First-principles data

compound, space group, case, method, remark, result
Ba₂ThAg₂Se₅, "C2/m, No. 12", "strontium on the barium site (Sr_{Ba}), site fraction 1/6", DFT-HSE06, -, calculated max. energy gap near E_F 1.801 eV; calculated E_gap (HOMO-LUMO) 1.801 eV
rhombohedral Mn₅Al₈, -, "magnesium on the manganese site (Mg_{Mn}) (next to 6 Al and 6 Mn), site fraction 1/10", DFT-HSE06, doubtful, total spin moment per cell 29.89 μB
SnGe₂Se₂Te, "Cmc2₁, No. 36", "(100) surface plane, t_film = 8.7 Å", DFT-HSE06, -, surface energy γ 0.1 J m⁻²
Pt2SbSe3, P-3, "In substituting for Sb, 1 in 6", DFT-r2SCAN, -, a-axis lattice constant 7.647 Å; cell parameter along the c axis 5.111 Å; mean dopant-site bond length (CN = 6) 2.916 Å; change in average atomic volume 0.328 %
CsClF₂, "C2/m, No. 12", "neutral chlorine self-interstitial (Clᵢ), 32-atom supercell", DFT-HSE06, -, calculated max. energy gap near E_F 2.836 eV; calculated E_gap (HOMO-LUMO) 2.487 eV; total spin moment per cell 1 μB; maximum site-projected spin moment 0.578 μB
Zr2AlN, R-3m, "(11-20) surface, 9.6 Å film", DFT (LDA), doubtful: it includes the strain energy of another functional's geometry, surface energy γ 2.1 J m⁻²
CdHg3ZnSe5, Imm2, "neutral Hg vacancy (site 1 of 3), 30-atom cell", DFT-r2SCAN, -, average nearest-neighbor outward relaxation at the defect site -0.244 Å; largest displacement of a host atom 0.248 Å
In₄Ga₃AlP₈, "Pm, No. 6", "neutral indium-site vacancy (V_{In}) (site 1 of 4), 32-atom supercell", DD-RSH-CAM, "doubtful: the moment doesn't fit the electron count, so bands are partly filled on this k-mesh", calculated max. energy gap near E_F 0.904 eV; calculated E_gap (HOMO-LUMO) 0.000 eV; total spin moment per cell 1.5 μB; maximum site-projected spin moment 0.473 μB